InGaPAs in Pmm2, +1% (100) biaxial strain, out-of-plane dimension fixed
functional: PBE
minimum optical phonon frequency ω_min at the Γ point (imaginary modes negative): 66.71 cm⁻¹

lead scandium titanium oxide PbSc2TiO6 in R32, under 9 GPa pressure
functional: LAK
calculated VBM–CBM gap: 1.55 eV